First-principles data

We ran DFT-r2SCAN on the C_O-Y_Al complex in α-aluminum(III) oxide (charge +3, C1 symmetry, atom: the defect's C, with 2 O, 2 Al and 1 Y as neighbours) and found that its on-site IFC along the stiffest principal axis (rest of the lattice fixed) is 40.8 eV/Å², its intermediate principal value of the onsite force-constant tensor Φii (all other atoms clamped) is 27.6 eV/Å² and its on-site force constant along the softest direction (all other atoms fixed) is 12.4 eV/Å².
When the Mg_Ga-F_i complex in hexagonal gallium mononitride (charge 0, Cs symmetry, atom: the defect's F, with 1 N and 1 Mg as neighbours) is calculated with DFT-r2SCAN, the on-site IFC along the stiffest principal axis (rest of the lattice fixed) is 30.0 eV/Å², the intermediate principal value of the onsite force-constant tensor Φii (all other atoms clamped) is 3.78 eV/Å² and the on-site force constant along the softest direction (all other atoms fixed) is 0.98 eV/Å².
When the N_O-Na_Mg complex in B1 magnesium monoxide (charge +4, Cs symmetry, atom: the defect's Na, with 5 O and 1 N as neighbours) is calculated with DFT-r2SCAN, the on-site IFC along the stiffest principal axis (rest of the lattice fixed) is 14.8 eV/Å², the intermediate principal value of the onsite force-constant tensor Φii (all other atoms clamped) is 10.7 eV/Å² and the on-site force constant along the softest direction (all other atoms fixed) is 8.74 eV/Å².
When Si on Sb's site next to a vacancy of Sb in zinc-blende GaSb [F-43m] (charge +2, Cs symmetry, atom: the defect's Si, with 4 Ga as neighbours) is calculated with DFT-r2SCAN, the on-site IFC along the stiffest principal axis (rest of the lattice fixed) is 12.2 eV/Å², the intermediate principal value of the onsite force-constant tensor Φii (all other atoms clamped) is 11.4 eV/Å² and the on-site force constant along the softest direction (all other atoms fixed) is 8.21 eV/Å².
When the Sc_Si-F_i complex in 4H-carborundum [P6_3mc] (4H polytype, charge 0, C1 symmetry, atom: the defect's F, with 1 C and 1 Sc as neighbours) is calculated with DFT-r2SCAN, the on-site IFC along the stiffest principal axis (rest of the lattice fixed) is 50.1 eV/Å², the intermediate principal value of the onsite force-constant tensor Φii (all other atoms clamped) is 1.93 eV/Å² and the on-site force constant along the softest direction (all other atoms fixed) is 1.21 eV/Å².
When the F_O-Si_Zr complex in baddeleyite (zirconium(IV) oxide) (charge +1, at a 3-fold site of O, C1 symmetry, atom: the defect's Si, with 5 O as neighbours) is calculated with DFT-r2SCAN, the on-site IFC along the stiffest principal axis (rest of the lattice fixed) is 29.5 eV/Å², the intermediate principal value of the onsite force-constant tensor Φii (all other atoms clamped) is 24.2 eV/Å² and the on-site force constant along the softest direction (all other atoms fixed) is 23.0 eV/Å².
We ran DFT-r2SCAN on the Mo_W-H_i complex in tungstenite (tungsten(IV) sulfide) [P6_3/mmc] (2H polytype, at the measured lattice, charge +1, Cs symmetry, atom: the defect's H, with 3 W as neighbours) and found that its on-site IFC along the stiffest principal axis (rest of the lattice fixed) is 9.34 eV/Å², its intermediate principal value of the onsite force-constant tensor Φii (all other atoms clamped) is 9.26 eV/Å², its on-site force constant along the softest direction (all other atoms fixed) is 1.99 eV/Å² and its ΔZPE (H − D, harmonic approximation) is 71 meV.
When the F_O-H_i complex in zircon-type ZrSiO4 (charge 0, C1 symmetry, atom: the defect's H, with 1 Si as neighbours) is calculated with DFT-r2SCAN, the on-site IFC along the stiffest principal axis (rest of the lattice fixed) is 19.8 eV/Å², the intermediate principal value of the onsite force-constant tensor Φii (all other atoms clamped) is 6.70 eV/Å², the on-site force constant along the softest direction (all other atoms fixed) is 2.02 eV/Å² and the ΔZPE (H − D, harmonic approximation) is 78 meV.